Compound  Space group  Functional  Result
Mg3CrS4  I4/mcm  r2SCANh  formation energy -1.52 eV per atom
Be5Se4I2  P-4m2  HSE06  computed band gap 2.94 eV